First-principles data

[DFT (PBE)] TlAg3Se2 (thallium silver selenide) [#12], -0.8% biaxial strain in the (001) plane: strain energy = 0.460 meV/atom, average in-plane stress (tensile positive) = -0.372 GPa
[DFT (PBE)] ordered Sc0.6Ga0.4N [#139]: atomic volume = 11 A^3/atom
[r2SCAN+D4] CuAu-I Al0.5Ga0.5As: atomic volume = 23 A^3/atom
[DFT-LDA] ordered Si0.5Sn0.5 [#156]: harmonic mean of the directional hole effective masses = 0.141 m_0